{"formula": "clean Cu(111)", "case": "surface Cu atom (bonded to 9 Cu, and to B and Cl of the adsorbate; 0.1 Å above the adsorbate-free surface's top heavy atom) beside the adsorbed product of the step BCl3 → BCl2* + Cl*, surface coverage 1.14 nm⁻²", "xc": "r2SCAN+rVV10", "remark": "the product may have lower forms", "smallest bond length d(Cu–Cu) [Å]": 2.45, "largest bond length d(Cu–Cu) [Å]": 2.56, "r(Cu_surf–B_ads) [Å]": 2.29, "r(Cu_surf–Cl_ads) [Å]": 2.70}